Compound	System	Theory	Quadrupole coupling eQVzz/h of ⁶⁹Ga [MHz]	Net spin on the atom (in its Voronoi cell) [electrons]
gallium nitride (GaN)	P–As complex (P_N–As_N), charge +1, spin 1/2, about C1 symmetry, nucleus: Ga with 3 N at 1.92 Å and 1 As at 2.35 Å, 2.35 Å from the atom with the most spin	PBEsol on HSE06 geometries	27.7	0.064